Calculated properties

Calculations on the (110) face of cubic WMn₂Si [No. 225] (thickness t = 6.1 Å) with WC yield a calculated bandgap energy of 0.00 eV. Calculations on the (11-20) face of rhombohedral CaLa₂Ir [No. 166] (thickness t = 8.3 Å) with DFT-PBEsol yield an E_vac − EF of 2.91 eV. With DFT-r2SCAN, we obtain for tetragonal Ba₄Mg₃Ag [No. 123] a density of states within about 0.4 eV of the Fermi energy of 0.917 states/eV per atom. Calculations on tetragonal VNi₆In [No. 123] with DFT-r2SCAN yield a density of states within about 0.4 eV of the Fermi energy of 0.626 states/eV per atom. Calculations on tetragonal SrCaB₄C₄ [No. 97] with DFT-PBEsol yield a mh* (harmonic average over directions) of 0.512 m_e, an isotropic shear modulus μ (Hill approximation) of 96.74 GPa, a Hill-averaged Young's modulus of 235.2 GPa, a highest Γ-point phonon frequency of the simulation cell of 1282 cm-1, a mixing enthalpy with respect to I4/mcm SrB₂C₂ and I4/mcm CaB₂C₂ of 12.00 meV/atom and a ν (Hill average) of 0.216. With DFT-r2SCAN, we obtain for monoclinic Co₃NiB₄ [No. 8] an average distance between Co and its 7 nearest neighbours of 2.105 Å and an average distance between Ni and its 7 nearest neighbours of 2.126 Å. Calculations on a neutral vacancy on the N sublattice (site 6 of 7) in monoclinic YSc₅InN₇ [No. 8] (28 atoms per supercell, pure elements as reference) with DFT (LDA) (remark: doubtful: it includes the strain energy of another functional's geometry) yield a formation energy E_f of 2.42 eV. With rMS-RPBEl, we obtain for tetragonal NbPdZn₂ [No. 123] a density of states within about 0.2 eV of the Fermi energy of 0.432 states/eV per atom and an average band velocity magnitude at EF of 5.477 10⁵ m/s. With DFT-PBEsol, we obtain for MnFe [P-6m2] a length of lattice vector a of 2.443 Å, a c-axis length of 3.885 Å, a density ρ of 9.160 g/cm³, a mean nearest-neighbour (NN) spacing of 2.401 Å and a shortest interatomic contact of 2.401 Å. Calculations on the (11-20) face of trigonal Ru₂CoAl₃ [No. 164] (thickness t = 10.4 Å) with DFT-r2SCAN (remark: doubtful) yield a mean nearest-neighbour (NN) spacing of 2.514 Å, a slab thickness between the outermost nuclei of 8.403 Å and a shortest interatomic contact of 2.481 Å. Calculations on a C-for-O substitution (next to 1 Ta) in cubic Ba₄CaTa₃O₁₂ [No. 229] (4.17% C doping) with DFT-r2SCAN yield a density of states within about 0.4 eV of the Fermi energy of 0.005 states/eV per atom. Calculations on the (100) surface of SrAu3Si2 [C2/m] (14.6 Å film) with r2SCAN+D3(BJ)-ATM+SOC yield a calculated bandgap energy of 0.00 eV. With DFT-r2SCAN, we obtain for a neutral vacancy on the Rh sublattice in tetragonal Ti₂RhCo₅ [No. 139] (32 atoms/cell) a density of states within about 0.4 eV of the Fermi energy of 0.715 states/eV per atom, a spin polarization near the Fermi level of -83.52 %, a net magnetic moment of the simulation cell (spin only) of 20.79 μ_B and a largest local magnetic moment (spin contribution) of 1.444 μ_B. With DFT-HSE06, we obtain for the (110) face of tetragonal TaNb₂W₃ [No. 123] (thickness t = 9.1 Å) a calculated bandgap energy of 0.00 eV. Calculations on the (110) face of tetragonal RhNi₄ [No. 87] (thickness t = 4.0 Å) with PBEsol+DMFT yield a max. long-lived d moment (PM state) of 0.684 μ_B, a maximum short-time (τ = 0) d-shell moment of 1.212 μ_B and a quasi-particle mass in units of the bare band mass of 2.709. Calculations on rhombohedral RbScIn₂Cl₆ [No. 146] with DFT-PBEsol yield a length of lattice vector a of 7.598 Å and a c-axis length of 18.94 Å.